Calculated properties

## Si(100)-(2×1), with one Cl on each dimer atom, surface Si atom (bonded to Cl and 2 Si, and to C of the adsorbate; 1.9 Å below the adsorbate-free surface's top heavy atom; one of 2 alike) beside reacted CF2 (inserted into a surface Si-Si bond), coverage 0.85 per nm²
HSE06 ΔSCF on r²SCAN+rVV10 geometries results
remark: other products may be lower
Si 2p3/2 core ionization energy (relative to the vacuum level of the surface with no adsorbate, calibrated using one experimental peak): 106.03 eV
Si 2p3/2 CLS relative to the substrate component: 0.96 eV

## individual He atom on a defect-free, free-standing trigonal prismatic (1H) WS$_2$ monolayer
rev-vdW-DF2 on r²SCAN+rVV10 geometries results
remark: r2SCAN+rVV10 missed its lab check on the few such cases measured; partly strain, at r2SCAN+rVV10's lattice constant
permeation transition-state energy relative to the gas phase: 5.81 eV
ΔE‡ for passage through the sheet from the physisorption well: 5.83 eV
height of the highest peak of the crossing energy profile above the well within the opening: 0.082 eV

## CH$_2$NH$_2$ bound to the Si-terminated (210) face of HfSi (unit cell with b < c < a)
rev-vdW-DF2 results
closest C(ads)–Hf(surf) contact: 2.51 Å
closest N(ads)–Hf(surf) contact: 2.26 Å
largest C-H bond length inside the adsorbate: 1.10 Å
C–N bond length in the adsorbate: 1.48 Å
N–H bond length in the adsorbate: 1.02 Å

## gaseous Rh(acac)(CO), name: (acetylacetonato)(carbonyl)rhodium
ωB97M-V without VV10//ωB97X-D3(BJ) results
remark: not checked against measurements
average static electronic dipole polarizability: 18.2 Å3

## self-trapped hole center in the peroxide configuration (q = +2) in a low-density (5.53 g/cm³) a-InGaZnO$_4$ model, on atoms within a few Å of an O site at the top of the valence band, originally bonded to Ga at 1.82 Å, Zn at 2.03 Å, In at 2.05 Å, Fermi level at the conduction band minimum, against the perfect film
DD-PBE0 results
remark: a learned potential made the glass; not checked against measurements, and a related check on crystals missed; one site in one model
formation energy in charge state +2: 4.07 eV

## F on O's site in amorphous In-Ga-Zn oxide (In:Ga:Zn = 4:1:1), at an O site originally bonded to In at 2.05 Å, In at 2.18 Å, In at 2.26 Å, In at 2.46 Å, Fermi level at the conduction band minimum, against ½F2 and ½O2
HISS results
remark: a learned potential made the glass; not checked against measurements; one site in one model
formation energy in charge state +1: -1.31 eV
formation energy in charge state -1: 0.74 eV

## B20 cobalt monosilicide [P2$_1$3, no. 198], indium substitutional on silicon (In$_\text{Si}$)
r2SCAN results
remark: not checked against measurements
P$_{min}$, lowest principal value of the elastic dipole tensor P$_{ij}$ (P > 0 for expansion): 13.5 eV
median of the three elastic dipole tensor eigenvalues (positive when the crystal tends to expand): 13.5 eV
largest principal value of the elastic dipole tensor (positive for lattice expansion): 19.5 eV

## Mo-site Si in the Mo(110)/a-Al$_2$O$_3$/Mo(110) junction enriched in O by 6.2 atoms/nm², in the electrode's outer plane at interface 1, at a site bonded to 6 Mo + 3 O, 8.9×10¹³ per cm²
HSE06 results
remark: one site in one model; a hybrid's energy for a metal is a doubtful reference; not checked against measurements
formation energy at the electrode's Fermi level (against Si and bcc Mo): -0.32 eV

## Si-terminated fluorite NiSi2(111) with an ordered adlayer of one O atom per primitive surface cell, cut with its top layer 0.78 Å above the next (Ni) layer, primitive surface cell
LAK + Boltzmann transport results
remark: the same calculation in r2SCAN missed its lab check on pure metals; the layer's order was imposed; the layer has no moiré or disorder to scatter from
diffuse scattering fraction 1 - p (0 for specular scattering): 0.532
Δρ·d per surface, thick-film limit: 16.68 μΩ cm nm

## gaseous NbCl4(NCO), name: tetrachloro(isocyanato)niobium
ωB97M-V without VV10//ωB97X-D3(BJ) results
molecular dipole moment: 0.20 D

## an extra Ir atom in amorphous HfSiO4, charge +2, Fermi level at mid-gap, mean over cells' lowest sites
r2SCAN results
remark: not checked against measurements; a learned potential made the glass
formation energy in the Ir-rich limit (bulk Ir reference): 4.27 eV
insertion energy relative to an isolated Ir atom: -2.83 eV

## α-cristobalite SiO2(101) with 4.9 NH2 per nm², band of the twist of NH2 bonded to Hf and Si (the higher in wavenumber of 2 such; one mode per cell) at the reacting site after the step N-H* + HfCl4 → N-HfCl3* + HCl, 1.6 nm² cell
r²SCAN+rVV10 results
remark: one of several forms of this termination; the product may have lower forms
share of the assigned vibration in the band: 76 %

## solid La(C5H5)3, molecules joined by long bonds, space group P21/c, 8 formula units per primitive cell, hypothetical packing copied from the Ho analogue
rev-vdW-DF2 results
mean distance between bonded lanthanum and carbon atoms: 2.853 Å
shortest intermolecular C···H distance: 2.52 Å
min. intermol. C-C dist.: 3.29 Å
min. intermol. H-H dist.: 2.17 Å
shortest intermolecular La···C distance: 2.94 Å

## ion-pair production in the gas phase (e + RuO(OH) → RuO⁺ + OH⁻ + e)
ωB97M-V//ωB97X-D3(BJ) results
remark: not checked against measurements; a ground state's spin is unsure
thermochemical threshold E$_{th}$(0 K): 10.50 eV

## amorphous phase of In-Ga-Zn-O with 10:1:1 cation stoichiometry, O atom (bonded to 4 In; to 3 In without the defect; 2.41 Å from the defect) at interstitial H (charge -1; as H on metal; nearest metals In at 1.9 Å, In at 2.2 Å, In at 2.6 Å, In at 3.2 Å and In at 3.3 Å)
r2SCAN results
remark: not checked against measurements; a learned potential made the glass; usually not the lowest form at this charge; without the cell's charged background, about 0.2 eV higher per unit of positive charge; with the core hole its sign may differ
initial-state chemical shift of the O 1s binding energy from its mean in the defect-free film: -0.08 eV
initial-state ΔBE(O 1s) vs. the same atom without the defect: -0.09 eV

## m-phase HfO$_2$(001) contacted on both sides by Ti$_3$AlC(001), Ti atom (bonded to 2 O at 2.11 to 2.48 Å and 3 Al at 2.75 to 3.00 Å; bonded to the added O; in the electrode's outer plane) at O on C's site (2.1 Å into the electrode from the electrode's outer plane) in a stack
r²SCAN ΔSCF results
remark: atoms' shifts narrowly missed their lab check; one small model of the interface; the stack's own moments are left out
XPS binding energy of Ti 2p3/2 with respect to the Fermi level, calibrated to a single experimental line: 454.31 eV
Ti 2p core-electron binding energy (CEBE) minus its mean inside the electrode without the defect: 0.13 eV

## HF-induced splitting of Si(SiH$_3$)$_2$(OH)-GeH$_3$ (SiGe model cluster) at its Si–Ge bond under aqueous conditions, 3 further explicit waters, etchant at 1 mol/L, associative path
r²SCAN-D4/SMD//B3LYP-D4 results
remark: this method missed its lab check
ΔG$_{RC}$ relative to isolated reactants (T = 25 °C): 16.6 kJ/mol
free energy of TS1 with respect to the isolated reactants at 25 °C (Si–F formation with 2 H transfers): 49.7 kJ/mol
Gibbs free energy of the first intermediate (adduct) relative to the separated reactants at 25 °C: 47.9 kJ/mol
ΔG‡(TS2) with respect to the separated reactants for Si–Ge bond scission at 25 °C: 74.2 kJ/mol
Gibbs free energy of the second intermediate (bond cleaved, new group on the central atom) relative to the separated reactants at 25 °C: 56.2 kJ/mol
ΔG of the product complex vs. separated reactants (25 °C): -59.6 kJ/mol

## reaction Co(iPr-amd)2* → Co(CH3CH(CH3)NC(CH2)NCH(CH3)CH3)(iPr-amd)* + H* on Si-terminated CoSi2(111), iPr-amd: N,N'-diisopropylacetamidinate
r²SCAN+rVV10//rev-vdW-DF2 results
remark: the same calculation in rev-vdW-DF2 missed its lab check; may be bound too weakly, as this method favours another spin
intrinsic activation energy of the surface step, from the adsorbed reactant: 0.89 eV
transition-state energy relative to the gas-phase reactant: -1.83 eV

## free-standing HfO$_2$ slab (parent phase: monoclinic P21/c, orientation: (001), cation layers: 8), with 2 H2O taken up on each face per 26 Å² cell
r²SCAN+rVV10 results
remark: not checked against measurements
average metal–oxygen bond distance for surface O bonded to 2 cations: 2.04 Å
average net atomic charge (Bader) of surface oxygen with 2 cation neighbors: -1.28 e
average metal–oxygen bond distance for surface O bonded to 3 cations: 2.09 Å
average net atomic charge (Bader) of surface oxygen with 3 cation neighbors: -1.30 e
average metal–oxygen bond distance for surface O bonded to 4 cations: 2.20 Å
average net atomic charge (Bader) of surface oxygen with 4 cation neighbors: -1.34 e

## atomic O adsorbed on bare Si0.5Ge0.5(100), with buckled dimers (p(2×2)), coverage 0.82 per nm²
r²SCAN+rVV10 results
remark: one random arrangement of the alloy; a bond of the surface opens
sum of the net atomic Bader charges over the adsorbate: -1.69 e
adsorption-induced change in vacuum level, ΔE$_{vac}$: 0.01 eV
absolute net spin population of the adsorbate from Hirshfeld analysis: 0.00 Bohr magnetons

## a-In$_2$O$_3$, In atom (bonded to 5 O; 3.24 Å from the defect) at an O vacancy holding one H (charge +1; as H on metal; the missing O was bonded to 4 In; nearest metals In at 2.2 Å, In at 2.2 Å, In at 2.4 Å, In at 2.6 Å and In at 3.6 Å)
r2SCAN results
remark: such values missed their lab check, which had only other elements; a learned potential made the glass; includes a lasting rearrangement of the glass
¹¹⁵In quadrupolar coupling constant C_Q: 203 MHz
η$_Q$: 0.56

## gaseous TaCl3(OH)2
PBE0-D3(BJ) results
μ: 2.09 D
ε$_{HOMO}$: -8.94 eV
theoretical energy difference between the LUMO and the HOMO: 5.83 eV
ZPVE: 80.0 kJ/mol
standard molar entropy at 298 K: 410 J/(mol K)
harmonic wavenumber of the strongest infrared band: 549 1/cm

## elementary step SiH$_2$OH* + * → SiH$_2$* + OH* on Mo(111)
RPBE//rev-vdW-DF2 results
remark: not checked against measurements
energy of reaction with all species adsorbed separately: -0.12 eV

## gaseous Rh(PF3)3, name: tris(trifluorophosphine)rhodium
ωB97M-V//ωB97X-D3(BJ) results
weight of Rh-centered 4d orbitals in the vertical-ionization hole orbital: 43 %
weight of P-centered 3p orbitals in the vertical-ionization hole orbital: 19 %
weight of P-centered 3s orbitals in the vertical-ionization hole orbital: 19 %
weight of F-centered 2p orbitals in the vertical-ionization hole orbital: 9 %
hole-orbital weight outside the occupied free-atom shells (vertical ionization): 7 %
root-mean-square radius of the orbital emptied on vertical ionisation: 1.8 Å

## the aqueous reaction HF + [BF2(OH)2]⁻ → H2O + [BF3(OH)]⁻, undissociated molecules at 1 mol/L in pure water, no explicit solvent
ωB97M-V/C-PCM//B3LYP-D4 results
remark: ωB97M-V favors borates' fluorination far too much, to judge by measurements
G(products) − G(reactants) at 25 °C: -53.0 kJ/mol

## amorphous phase of In-Ga-Zn-O with 3:1:2 cation stoichiometry, O atom (bonded to 2 In, 1 Ga and 1 Zn at 1.88 to 2.31 Å), defect-free, quenched sample 3
r2SCAN results
remark: such values missed their lab check; a learned potential made the glass
¹⁷O NMR quadrupolar coupling parameter C_Q: 3.07 MHz
η$_Q$: 0.88

## reaction Al(Cp)* → Al* + (Cp)* on Al/Sc-terminated Al3Sc(111)
rev-vdW-DF2 results
remark: this method missed its lab check
intrinsic activation energy of the surface step, from the adsorbed reactant: 0.36 eV
transition-state energy relative to the gas-phase reactant: -1.34 eV

## tetragonal (P42/nmc) Hf0.5Zr0.5O2 with Gd on 12.5% of the cation sites and compensating vacancies on 3.12% of the O sites, clamped to the polar phase's (111) plane at +2% biaxial strain, in its own lowest orientation, one quasi-random Hf14Zr14Gd4O62 cell
r2SCAN results
remark: not checked against measurements; the tetragonal cell is distorted, and is tetragonal only on average
pseudocubic lattice parameter, shortest axis: 5.167 Å
intermediate pseudocubic lattice parameter: 5.187 Å
maximum pseudocubic lattice parameter: 5.226 Å

## clean (111) surface of rhodium, Mo atom (in C4MoO4; bonded to 4 C and O, and to 4 Rh of the surface) of reacted Mo(CO)6 (split into C4MoO4 (on Rh) and 2 × CO (on Rh)), coverage 1.01 per nm²
r²SCAN ΔSCF on r²SCAN+rVV10 geometries results
remark: its lab check passed, but had no case like this; its calibration, in a metal, may not carry over; other products may be lower; less sure for a transition metal in a compound
Fermi-referenced Mo 3d5/2 XPS binding energy calibrated to a single measured peak: 227.49 eV

## SiH$_4$ adsorbed at the fluorinated ($\bar{1}$11) face of monoclinic ZrO$_2$, 18.0 F per square nanometre, coverage 0.75 per nm², intact
r²SCAN+rVV10 results
remark: the surface is metastable, as it has a lower form
shortest bond length between an H atom of the adsorbate and an Zr atom of the surface: 2.45 Å
largest Si-H bond length change upon adsorption: 0.016 Å

## cubic copper (Cu) [Fm$\bar{3}$m, no. 225], pair of substitutional Si and F atoms on the Cu sublattice, 108-site supercell
r2SCAN results
d(Si–F) in the lowest-energy structure found: 3.08 Å

## β-Si$_3$N$_4$(0001) surface with 6.0 OH groups and 6.0 NH groups per nm², etch step (*N)SiF3 + HF(g) + NH3(g) → *NH + NH3(g) + SiF4(g) (HF breaking the last Si-N back bond, with NH3 as the proton's relay; once the site has reacted with 2 HF), 1.50 nm² cell
RPBE//r²SCAN+rVV10 results
remark: not checked against measurements; a lower adsorbed state, with the proton already passed, may exist; a proton is already shared or passed in the adsorbed state; the surface is metastable, as it has a lower form
energy of co-adsorption of both molecules prior to reaction (exothermic negative): -0.78 eV